DFT results

The reaction O-H* + O-B(OH)2* → (O)2B(OH)* + H2O (condensation; following O-H* + BCl3 → O-BCl2* + HCl and then O-BCl2* + H2O → O-BCl(OH)* + HCl and then O-BCl(OH)* + H2O → O-B(OH)2* + HCl; the grafted B is bonded to one O of the surface) on amorphous SiO$_{2}$ with 4.1×10¹⁴ OH/cm² (1.45 nm² cell) was studied in r2SCAN+rVV10 (remark: one patch of a glass that a learned potential made), where its interatomic distance of the newly created B-O bond in the reaction product equals 1.37 Å.